Computed values

PBEsol ΔSCF on HSE06+D3(BJ) geometries run on non-crystalline Al2O3 on top of a single MoS2 monolayer, S atom (bonded to 3 Mo at 2.36 to 2.37 Å; 3.2 Å from the defect's centre; 1.4 Å into the monolayer MoS2 from the other interface) at an S vacancy (charge -2; spin moment 2 μB; 1.6 Å into the monolayer MoS2 from the interface) in a stack (remark: atoms' shifts narrowly missed their lab check; one small model of the interface) finished: initial-state part of the S 2p shift (relative to the mean line inside the monolayer MoS2 without the defect) = -1.14 eV, final-state (screening) part of the S 2p shift (relative to the mean line inside the monolayer MoS2 without the defect) = 0.20 eV